We ran PBEsol on a freestanding sheet of ZrPtS₂Se₂ (remark: doubtful) and found that its VBM depth below vacuum is 5.7 eV.
When a freestanding sheet of GeSb₂S₄ is calculated with LDA (remark: doubtful), the VBM depth below vacuum is 6.2 eV.
We ran rVV10 on a sheet of In4SSe5 and found that its VBM depth below vacuum is 6.2 eV.
When a freestanding sheet of ZrSSe is calculated with PBE+SOC, the VBM depth below vacuum is 5.7 eV.
We ran revPBE on a sheet of ZrSe2 (on the lattice of PtSe2) and found that its VBM depth below vacuum is 5.5 eV.
When a freestanding sheet of SnBr₂ is calculated with HSE06, the VBM depth below vacuum is 6.9 eV.
When a freestanding sheet of Mg₂SnBr₆ (under an in-plane biaxial strain of +3%) is calculated with HSE06@PBE, the VBM depth below vacuum is 7.1 eV.
When a freestanding sheet of BN (under an in-plane biaxial strain of -1.5%) is calculated with PBE, the VBM depth below vacuum is 5.8 eV.
When a sheet of Hf3TiSe8 (-0.5% uniaxial strain in its plane, at right angles to a shortest lattice vector) is calculated with rev-vdW-DF2, the VBM depth below vacuum is 5.5 eV.
When a freestanding sheet of BiSbSe₂Te is calculated with SCAN, the VBM depth below vacuum is 5.8 eV.
When a freestanding sheet of SnSiS₂Se₂ is calculated with r²SCAN (remark: doubtful), the VBM depth below vacuum is 6.3 eV.
When a freestanding sheet of Sb₂SeTe₂ (under an in-plane biaxial strain of -0.5%) is calculated with PBEsol, the VBM depth below vacuum is 4.9 eV.
When a freestanding sheet of SnGeS₂Se₂ (+2% uniaxial strain along the shortest lattice vector, other dimensions fixed) is calculated with r²SCAN, the VBM depth below vacuum is 6.3 eV.
We ran PW91 on a freestanding sheet of Bi₂Br₃I₃ (remark: doubtful) and found that its VBM depth below vacuum is 6.8 eV.
When a freestanding sheet of BiSc₅Se₂Te₇ is calculated with BLYP (remark: doubtful), the VBM depth below vacuum is 5.4 eV.
When a freestanding sheet of PbI₂ is calculated with PBE+D3(BJ), the VBM depth below vacuum is 6.4 eV.
When a freestanding sheet of Sn₅S₉Se (under an in-plane biaxial strain of +2%) is calculated with PBE (remark: doubtful), the VBM depth below vacuum is 6.5 eV.
When a sheet of InGaS2 is calculated with r²SCAN (remark: doubtful), the VBM depth below vacuum is 6.9 eV.
When a freestanding sheet of BiCl₃ (under an in-plane biaxial strain of -1.2%) is calculated with PBEsol+D3, the VBM depth below vacuum is 7.6 eV.
When a freestanding sheet of HfSSe is calculated with PBEsol, the VBM depth below vacuum is 5.7 eV.
When a freestanding sheet of Sc₂Se₂Te (under an in-plane biaxial strain of +2.4%) is calculated with PBEsol, the VBM depth below vacuum is 5.8 eV.
When a freestanding sheet of GeSb₂S₂Te₂ (under an in-plane biaxial strain of -0.8%) is calculated with rVV10 (remark: doubtful), the VBM depth below vacuum is 6.3 eV.
When a freestanding sheet of SnPtS₄ (uniaxially strained by +3% along a shortest lattice vector) is calculated with BLYP, the VBM depth below vacuum is 6.1 eV.
We ran LDA on a freestanding sheet of GaSe and found that its VBM depth below vacuum is 5.9 eV.
We ran BLYP on a freestanding sheet of Mo₃S₅Te (remark: doubtful) and found that its VBM depth below vacuum is 5.3 eV.
When a freestanding sheet of CaH₄CdO₄ is calculated with rVV10, the VBM depth below vacuum is 4.8 eV.
When a freestanding sheet of InBr₃ is calculated with WC, the VBM depth below vacuum is 7.3 eV.
When a freestanding sheet of GeSSe (lattice parameters set to PtSSe values) is calculated with r²SCAN (remark: doubtful), the VBM depth below vacuum is 6.7 eV.
When a freestanding sheet of CrCl₃ is calculated with SCAN, the VBM depth below vacuum is 7.5 eV.
We ran PBEsol on a sheet of MgIn2Se4 and found that its VBM depth below vacuum is 5.3 eV.
We ran LDA on a freestanding sheet of Sn₃SO₆ (lattice parameters set to Pb₃SO₆ values) and found that its VBM depth below vacuum is 5.9 eV.
When a freestanding sheet of WS₂ is calculated with PBE, the VBM depth below vacuum is 5.7 eV.